First-principles data

B2LuO6Ti in R-3, #148
functional: SCAN
remark: doubtful: it includes the strain energy of another functional's geometry
energy of mixing from LuBO3 and TiBO3 in the R-3c structure: 12.69 meV/atom